crystal  space group  case  functional  result  measured
monoclinic AgGaSi2P4  No. 6  -  HSEsol  density 3.86 g cm⁻³; decomposition energy (negative if stable) 75 meV/atom  -
rhombohedral Y2H3  No. 166  -  DFT (PBE)  density 4.27 g cm⁻³; decomposition energy (negative if stable) 24 meV/atom; cohesive energy of the solid 3.65 eV per atom; N(E_F) 0.37 per eV per atom  -
orthorhombic KAuO2  No. 47  -  HSE06 hybrid DFT  theoretical VBM–CBM gap 2.9 eV  -
trigonal MgGaSe2Br  No. 156  -  r²SCAN+rVV10  net magnetization 0.0 μB/atom  -
w-BN  P63mc  -  r2SCAN meta-GGA  G 405 GPa; Young modulus 903 GPa  BN (cubic, F-43m): shear modulus = 405 GPa (polycrystal, 298 K); BN (hexagonal, P63/mmc): Young's modulus = 33.78 GPa (ceramic, 298 K, hot-pressed, perpendicular to pressing)
tetragonal KNb4O6  No. 123  -  DFT (PBE)  formation enthalpy -2.3 eV per atom  -
KCr2F6  P-1  -  r²SCAN+U  formation enthalpy -3.0 eV per atom  -
orthorhombic PbMg2MoO6  No. 63  -  r²SCANh  net magnetization 0.0 μB/atom  -
Sr2CuFeO6  Fm-3m  -  r2SCAN meta-GGA  volume 11 Å³/atom  -
cubic IrTeCl  No. 198  -  HSE06 hybrid DFT  theoretical VBM–CBM gap 0.5 eV  -
orthorhombic Cs3FeSe2I2  No. 71  -  r²SCAN+rVV10  net magnetization 0.0 μB/atom  -
Sr2CoPoO6  P21/c  -  r²SCAN+U  theoretical minimum vertical gap between the valence and conduction bands 0.62 eV  -
Cs8Mn2S9  P1  -  r2SCAN meta-GGA  net magnetization 0.0 μB/atom  -
Co3Be4B3  P63mc  -  DFT (PBE)  formation enthalpy -0.3 eV per atom  -
trigonal Ba2MgF6  No. 164  -  an optimally tuned hybrid (PBE-based)  tuned percentage of short-range HF exchange 43.5 %; position variance ⟨r²⟩ − ⟨r⟩² of the tuning Wannier function 0.74 Å²  -
NaCrO2  P63mc  -  DFT (PBE)  largest atomic magnetic moment 2.34 μB; magnetisation μ_0M 0.00 T; energy gain of the FM state over the most stable alternative spin configuration -70 meV per magnetic atom  -
cubic Gd3PbN  No. 221  -  r2SCAN meta-GGA  density 9.94 g cm⁻³; cohesive energy of the solid 5.00 eV per atom; N(E_F) 0.47 per eV per atom  -
orthorhombic SrMnHf2O6  No. 26  double counting: following, kelvin: 600  PBEsol+DMFT at 600 K  percentage of magnetic-ion-derived states at the poorer edge of the DMFT gap E_g, reported as 0 if E_g is zero or set by a wide band 2 %; site-averaged persistent magnetic moment μ_Mn in DMFT 4.9 μB  -
rhombohedral NaCN  No. 160  -  r2SCAN meta-GGA  formation enthalpy -0.2 eV per atom  NaCN (Fm-3m): formation enthalpy = -87.49 kJ/mol (298 K)
K2Pt  P63/mmc  -  HSE06 hybrid DFT  theoretical minimum vertical gap between the valence and conduction bands 2.01 eV  -
K3NaS2  P21/m  -  HSEsol  net magnetization 0.0 μB/atom  -
WO2  R3m  -  DFT (PBE)  net magnetization 0.0 μB/atom  -
Li2AuGe  F-43m  -  r2SCAN meta-GGA  theoretical VBM–CBM gap 0.0 eV  -
NaLuS2  R-3m  -  HSE06 hybrid DFT  theoretical VBM–CBM gap 3.2 eV  -